Calculated properties

According to PET-MAD-S 1.6 (machine-learned potential), tetragonal Al₂GaAs₃ (I-4m2) has an atomic volume of 22.9 Å³ per atom.
According to PBE, cubic InSn (Fd-3m) (remark: doubtful: it includes the strain energy of another functional's geometry) has a total energy with respect to the C2/m-ordered phase of 1.032 meV atom⁻¹.
At the rev-vdW-DF2 level, PdBr2 (R-3m) (on the lattice of NiBr2) shows a ⟨dNN⟩ of 2.632 Å and an average Pd-site bond length (6 nearest neighbors) of 2.632 Å.
At the PBEsol level, Ca3In2As4 (Pnnm) (-3% biaxial strain in the (010) plane) (remark: doubtful: the gap is so narrow that the bands may be inverted) shows a reciprocal of the direction-averaged inverse hole effective mass of 0.091 m_e.
At the PBE+D3(BJ) level, hexagonal SiC (P6₃/mmc) shows an electronic density of states near the Fermi level (within about 0.2 eV) of 0.113 states/eV per atom and a total energy with respect to the P63mc structure of 713.7 meV atom⁻¹.
At the PBE level, trigonal HfSiC₂ (P3m1) (remark: doubtful) shows a direction-averaged optical dielectric constant of 13.36 and a long-wavelength index of refraction (isotropic average) of 3.655.
At the PBE level, hexagonal CoTiGe (P-62m) (remark: doubtful: the average over energy may be far from the value at the Fermi level itself, and can even change the other way) shows an electronic density of states near the Fermi level (within about 0.2 eV) of 0.805 states/eV per atom and a spin polarisation in the vicinity of the Fermi level of 12.69 %.
At the PBE+U level, orthorhombic CoLiSbO₄ (Imma) shows a largest local spin magnetic moment μ_spin of 2.710 μ_B.
At the SevenNet-0 (machine-learned potential) level, Ti4VN5 (Immm) shows an atomic volume of 9.5 Å³ per atom.
At the rev-vdW-DF2 level, Ge2Ga2Te5 (R3m) (+1.5% biaxial strain in the (0001) plane, other dimensions held) shows a ⟨dNN⟩ of 2.831 Å and a min. Ge–1NN distance of 2.813 Å.
According to PBEsol, NaReO4 (I41/a) (+3.6% biaxial strain in the (001) plane, other dimensions held) has a lowest q = 0 optical phonon frequency ν_opt (minus sign if imaginary) of 62.52 1/cm, a direction-averaged optical dielectric constant of 2.924, a long-wavelength index of refraction (isotropic average) of 1.710 and a birefringence (ne − no) of 0.071.
According to MACE-MPA-0 (machine-learned potential), tetragonal WNbCSi (P4/mmm) has an atomic volume of 13.4 Å³ per atom.
According to PBE, clausthalite (PbSe) (-0.8% (001) biaxial strain) has a lowest q = 0 optical phonon frequency ν_opt (minus sign if imaginary) of 29.43 1/cm.
According to PET-OMat-S (machine-learned potential), tetragonal Pt₅CoFe₄ (P4/mmm) (uniaxial strain ∥ [100]: -1.5%) has an atomic volume of 12.9 Å³ per atom.
According to MACE-MPA-0 (machine-learned potential), orthorhombic AuLiS (Fddd) has a lowest q = 0 optical phonon frequency ν_opt (minus sign if imaginary) of 22.57 1/cm.
At the PBEsol level, rhombohedral ordered In₀.₅Al₀.₅As₀.₂₅Sb₀.₇₅ (R3m) (remark: doubtful: it includes the strain energy of another functional's geometry) shows a formation enthalpy of -0.11 eV/atom.